Calculated properties

rutile TiO2, Pd substitutional on Ti (PdTi), charge +1, spin 1/2, about C1 symmetry, nucleus: Ti with 6 O at 1.80 to 2.16 Å, 2.16 Å from the atom with the most spin by PBEsol on HSE06 geometries (remark: a lower, rearranged state exists) => net spin on the atom (in its Voronoi cell) -0.011 electrons
bare W(110), one impact of a neutral 50 eV Ar atom, incident at 30° from the normal, on a line that passes 1.73 Å from W at the top and 0.96 Å from W at the top, slab at 0 K, depths below the host's highest atom, negative above it by r²SCAN molecular dynamics (remark: one trajectory, not a mean) => distance from the projectile to its nearest atom (at 0.8 fs) 4.28 Å, distance from the projectile to its nearest atom (at 5 fs) 3.77 Å, distance from the projectile to its nearest atom (at 9.2 fs) 3.31 Å, distance from the projectile to its nearest atom (at 13.4 fs) 2.93 Å, distance from the projectile to its nearest atom (at 17.6 fs) 2.54 Å, distance from the projectile to its nearest atom (at 21.9 fs) 2.02 Å
wurtzite GaN (space group P63mc, #186), vacancy on the N sublattice adjacent to an As substitutional on N (VN–AsN), net spin 0 μB at charge +1 and 1 μB at charge 0, in a metastable form at charge +1 by r²SCAN + one-dimensional multiphonon theory with HSE06 coupling (remark: other routes probably dominate; such values missed their lab check badly, and real capture can be far faster) => direct multiphonon capture cross-section at 300 K (hole capture at charge 0) 2.2e-21 cm²
Aurivillius-phase SrBi2Ta2O9 (space group Cmc21, #36), C substitutional on O (CO), on the 8b site with 1 Ta neighbours at a mean 1.89 Å by r2SCAN => distance from the C atom to its nearest neighbour, O (charge +6) 1.29 Å, displacement of the C atom from the lattice site (charge +6) 1.29 Å, distance from the C atom to its nearest neighbour, Ta (charge -2) 1.95 Å, displacement of the C atom from the lattice site (charge -2) 0.23 Å
wurtzite-structure Zn0.67Mg0.33O with 4.17% of its cation sites occupied by Be, stress-free, one quasi-random Zn30Mg16Be2O48 cell, uniform polarization reversal through the layered hexagonal structure by r2SCAN (remark: the same calculation in r2SCAN+rVV10 missed its lab check; real films switch at far lower fields) => intrinsic coercive field from the path's steepest slope (forward) 14.5 MV/cm, intrinsic coercive field from the path's steepest slope (backward) 14.0 MV/cm
substitutional carbon (C_O) near the interface in an amorphous SiO2-on-InGaZnO4 stack, both layers amorphous, 2.2 Å into the amorphous InGaZnO4 from interface 2 by r2SCAN (remark: one site in one model; a metastable level in HSE06; the glass itself may hold the carrier; includes a wider rearrangement of the stack; an unsure charge correction; the same calculation in HSE06 missed its lab check) => transition level above valence band of amorphous InGaZnO4 (+3/+2) 0.23 eV
gas-phase protolysis Ru(MeCp)2 + CH3OH → Ru(CH3O)(MeCp) + MeCpH, MeCpH: 1-methylcyclopentadiene by ωB97M-V//ωB97X-D3(BJ) (remark: this method missed its lab check on activation energies; the saddle lies below the separated products) => activation enthalpy at 298 K (from separated reactants, singlet path) 199.9 kJ/mol
gaseous GaI, name: gallium monoiodide by G0W0@ωB97X-D3(BJ)//ωB97X-D3(BJ) (remark: not checked against measurements) => binding energy of occupied level 2 (counted from the highest, with levels of like energy grouped) 9.7 eV, binding energy of occupied level 3 (counted from the highest, with levels of like energy grouped) 13.3 eV, binding energy of occupied level 4 (counted from the highest, with levels of like energy grouped) 20.5 eV, binding energy of occupied level 5 (counted from the highest, with levels of like energy grouped) 27.0 eV
zinc blende ZnO with Li on 4.17% of the cation sites and Al on 4.17% of the cation sites, stress-free, one quasi-random Zn44Li2Al2O48 cell by LDA (remark: not checked against measurements) => lattice constant a 4.474 Å
O-site C with added H close to the a-HfO2/a-InGa3Zn2O8 interface, 6.8 Å into the amorphous InGa3Zn2O8 from interface 2 by TASK (remark: one site in one model; a metastable level in HSE06; the glass itself may hold the carrier; the passivant doesn't stay bonded at the defect; includes a wider rearrangement of the stack; an unsure charge correction; its depth differs with its charge; the same calculation in HSE06 missed its lab check) => transition level above valence band of amorphous InGa3Zn2O8 (+7/+5) 2.00 eV
WOF4·CH3CH(CH3)OH reactant complex preceding gas-phase protolysis to WO(CH3CH(CH3)O)F3 + HF, singlet by ωB97X-D3(BJ) => H-F distance (bond that the reaction forms) 2.57 Å, H-F Mayer bond order (bond that the reaction forms) 0.00
acid-promoted Ge-O bond hydrolysis of GeF3-OSi(OH)3 by H3O⁺ in aqueous solution (cluster model of Ge silicate), 3 further explicit waters, etchant at 1 mol/L, associative path by PBE0-D3(BJ)/SMD//B3LYP-D4 (remark: this method missed its lab check; the change with temperature is unreliable) => log10 of the Eyring rate per bond in s⁻¹ (80 °C, 1 mol/L of etchant) 6.3, log10 of the Eyring rate per bond in s⁻¹ (160 °C, 1 mol/L of etchant) 5.4
cubic CdTe, Mo substitutional on Cd (MoCd) by DD-RSH-CAM => zero phonon line (hole capture at charge 0) 0.99 eV, relaxation energy (hole capture at charge 0) 0.30 eV, mean phonon energy (hole capture at charge 0) 14 meV, lower bound on the Huang Rhys factor (hole capture at charge 0) 20.5, classical barrier to nonradiative capture (hole capture at charge 0) 0.41 eV, emission peak if radiative (hole capture at charge 0) 0.69 eV
surface reaction CH3CH* → CH3C* + H* over θ-CuAl2(101) (Al/Cu termination) by rev-vdW-DF2 (remark: not checked against measurements) => reaction energy (each species adsorbed separately) 0.43 eV
polar orthorhombic ZrO2 (space group 29) with cation-site Zn at 3.12% and compensating O vacancies on 1.56% of the O sublattice, (111) film at 0% biaxial strain, one quasi-random Zr31ZnO63 cell, uniform polarization reversal with oxygen crossing the cation planes, through Pbcm by r²SCAN+rVV10 (remark: this method missed its lab check; real films switch at far lower fields) => intrinsic coercive field from the path's steepest slope (forward) 13.9 MV/cm, intrinsic coercive field from the path's steepest slope (backward) 13.4 MV/cm
Ti2CN (space group I41/amd, #141), Bi substitutional on N (BiN), an ordered alloy by optB86b-vdW on r²SCAN geometries (remark: not checked against measurements) => solution energy (against bulk Bi and N2) 11.46 eV
Y–Gd co-doped polar o-phase ZrO2 (Pca2_1) with Y on 3.12% and Gd on 3.12% of cation sites, compensated by vacancies on 1.56% of O sites, stress-free, one quasi-random Zr30YGdO63 cell, single domain, axis 1 the long one and 3 along the polarization as counted from fluorite by r²SCAN+rVV10 (remark: not checked against measurements) => piezoelectric constant d33 -2.8 pm/V, piezoelectric constant d31 -1.5 pm/V, piezoelectric constant d32 -3.5 pm/V, piezoelectric constant d15 -2.4 pm/V, piezoelectric constant d24 8.5 pm/V, piezoelectric constant d33,f of a clamped film (along c) -4.40 pm/V
antiparallel bilayer of CdCl2 on ZrSe2 with its upper layer shifted 1/6 of the cell's long diagonal from AbC CbA stacking, sites lettered from the bottom, anions in capitals, strained to a common lattice, AbC AcB is at 1/3 by r²SCAN+rVV10 (remark: not checked against measurements) => energy relative to AbC AcB stacking 42.97 meV per unit cell, interlayer spacing between the facing atomic planes 3.450 Å, electrostatic potential step (vacuum above minus below) 73.1 mV
Al (space group Fm-3m, #225), migration of the Br interstitial, at the highest saddle for diffusion in three dimensions, Br next to 8 Al, host Al displaced off the lattice sites by r2SCAN (remark: rough, from a coarse k-mesh) => relaxation volume 40.0 Å³
Si(100)-p(2×2) + 13.5 I/nm², adsorbed on the bare buckled-dimer surface, 1.18 nm² cell by r²SCAN+rVV10 (remark: a rebuilt layer, which a real surface needn't reach) => mean Bader charge before the modification (lifted surface Si bonded to 3 I of the added atoms) -0.35 e, mean Bader charge after the modification (lifted surface Si bonded to 3 I of the added atoms) 1.31 e
α-cristobalite SiO2(101) surface with 4.9 single silanol groups per nm², V atom (in ClOV; bonded to O and Cl, and to 2 O of the surface) of the adsorbed product of the step O-VOCl2* + H → O-VOCl* + HCl (earlier: VOCl3 binds at O-H and loses Cl as HCl), coverage 0.61 per nm² by r²SCAN on r²SCAN+rVV10 geometries (remark: the product may have lower forms; less sure, as electrons probably drifted into a level that the hole pulls down) => Bader charge of V (with the core hole, counting its charge) 1.80 e, local spin moment of V (with the core hole) 1.17 μB, adsorbate's gain of Bader electrons with the core hole (which overstates the charge transfer) 0.51
α-Al2O3(0001) covered by 15.3 bridging OH groups per nm², one impact of a neutral 25 eV Ar atom, incident along the normal, aimed at a point 0.1 Å from the highest Al atom, on a line that passes 1.63 Å from H 0.8 Å above the top and 1.67 Å from H 0.8 Å above the top, slab at 0 K by r²SCAN molecular dynamics (remark: the total energy wasn't well conserved; one trajectory, not a mean) => kinetic energy of the atoms that stay (at the run's end, after 205 fs) 5.77 eV, gain in potential energy (at the run's end, after 205 fs) 7.04 eV, energy carried off by the damping that stands for the surrounding solid (at the run's end, after 205 fs) 7.51 eV
cubic rocksalt (B1) GaN with magnesium and germanium substituting 8.33% and 8.33% of the cations, respectively, stress-free, one quasi-random Ga40Mg4Ge4N48 cell by r²SCAN+rVV10 => volume per cation site 18.71 Å³
wurtzite AlN co-doped with Mg (8.33% of cation sites) and Si (8.33% of cation sites), (0001) film at -2% biaxial strain, one quasi-random Al40Mg4Si4N48 cell, lowest unconstrained path found for polarization reversal in 48 formula units by r²SCAN+rVV10 => volume per cation site (at the transition state) 20.65 Å³, c/a ratio (at the transition state) 1.686, calculated band gap (at the transition state) 3.97 eV